Computed values

HSE06 hybrid DFT run on trigonal ordered Ga0.5Al0.5As (P3m1, No. 156), +0.5% biaxial strain parallel to (0001) finished: calculated lowest direct band-gap energy E_dir = 1.528 eV